Simulation summary

A Ga atom (with a share of the trapped electrons; neighbours O at 1.81, 1.93 and 1.99 Å; nearest metal Ga at 2.66 Å; 1.48 Å from the defect) at an O vacancy (charge 0; the missing O was bonded to 2 Ga and 1 Zn; nearest metals Ga at 1.5 Å, Ga at 1.5 Å, Zn at 2.0 Å, Ga at 2.9 Å and Zn at 3.5 Å) in amorphous In-Ga-Zn oxide (In:Ga:Zn = 1:3:2) was studied in r2SCAN (remark: a learned potential made the glass), where its gain of s electrons in the atom's sphere (relative to the same atom without the defect) equals 0.07.